We ran DFT (r2SCAN) on the random-alloy phase of BaMoxW1−xO4 (x = 0.1) (space group I41/a, #88) and found that its mean nearest-neighbour Mo–O distance is 1.77 Å and its mean nearest-neighbour W–O distance is 1.78 Å.
When the random-alloy phase of AlxV1−xSb (x = 0.867) (space group F-43m, #216) is calculated with r2SCAN+rVV10, the mean nearest-neighbour Al–Sb distance is 2.67 Å and the mean nearest-neighbour V–Sb distance is 2.68 Å.
When the random-alloy phase of CaVxTi1−xO3 (x = 0.25) (space group Pnma, #62) is calculated with r2SCAN+U, the mean nearest-neighbour V–O distance is 1.94 Å and the mean nearest-neighbour Ti–O distance is 1.96 Å.
We ran DFT (r2SCAN) on a random alloy of YMo0.5Mn0.5B4 (space group Pbam) and found that its average first-neighbour Mo–Mo interatomic distance is 2.48 Å, its mean nearest-neighbour Mo–Mn distance is 2.51 Å, its mean nearest-neighbour Mo–B distance is 2.35 Å, its average first-neighbour Mn–Mn interatomic distance is 2.57 Å and its mean nearest-neighbour Mn–B distance is 2.31 Å.
When the random-alloy phase of VxMg1−xB2 (x = 0.75) (space group P6/mmm, #191) is calculated with DFT (r2SCAN), the mean nearest-neighbour V–B distance is 2.32 Å and the mean nearest-neighbour Mg–B distance is 2.34 Å.
We ran DFT (r2SCAN) on a random alloy of MgTi0.375Ge0.625O3 (space group R-3) and found that its mean nearest-neighbour Ti–O distance is 1.97 Å and its mean nearest-neighbour Ge–O distance is 1.91 Å.
We ran r2SCAN+U on the random-alloy phase of Ta2V0.5Co0.5O6 (space group P42/mnm, #136) and found that its mean nearest-neighbour V–O distance is 2.12 Å and its mean nearest-neighbour Co–O distance is 2.12 Å.
When the random-alloy phase of GdTixCr1−xO3 (x = 0.25) (space group Pnma, #62) is calculated with r2SCAN+U, the mean nearest-neighbour Ti–O distance is 2.03 Å and the mean nearest-neighbour Cr–O distance is 1.99 Å.
When a random alloy of La2Cu0.5Pd0.5O4 (space group I4/mmm) is calculated with DFT (r2SCAN), the mean nearest-neighbour Cu–O distance is 1.98 Å and the mean nearest-neighbour Pd–O distance is 2.06 Å.
We ran DFT (r2SCAN) on the random-alloy phase of Zr(Zn1−xVx)2 (x = 0.75) (space group Fd-3m, #227) and found that its average first-neighbour Zn–Zn interatomic distance is 2.62 Å, its mean nearest-neighbour Zn–V distance is 2.67 Å and its average first-neighbour V–V interatomic distance is 2.59 Å.
When a random alloy of LaV0.25Cr0.75O3 (space group Pnma) is calculated with r2SCAN+U, the mean nearest-neighbour V–O distance is 2.00 Å and the mean nearest-neighbour Cr–O distance is 1.98 Å.
We ran DFT (r2SCAN) on the random-alloy phase of GdxY1−xNbO4 (x = 0.625) (space group C2/c, #15) and found that its mean nearest-neighbour Gd–O distance is 2.39 Å and its mean nearest-neighbour Y–O distance is 2.37 Å.